SG4 run on Cd2Ge2AsP3 (space group C2), +1% uniaxial strain along [100] finished: ΔE vs. the undeformed cell = 0.484 meV atom⁻¹, longitudinal stress in uniaxial tension (+) or compression (−) = 0.723 GPa
PET-OMat-S (machine-learned potential) run on Ta2PtPd (space group Cmmm), +1.5% biaxial strain in the (001) plane finished: ΔE vs. the undeformed cell = 11.30 meV atom⁻¹, mean biaxial stress (tension positive) = 7.173 GPa